Calculated properties

With r2SCAN+D3(BJ), we obtain for a sheet of HfTaSnSe<sub>6</sub> (Cm) (2 layers) (remark: doubtful) a work function φ of 5.37 eV.
With DFT (r2SCAN), we obtain for F<sub>O</sub> in NaBa<sub>3</sub>BiO<sub>6</sub> (R-3c) (1 in 24) a total spin magnetic moment of the cell of 1 μB and a maximum local spin moment of 0.180 μB.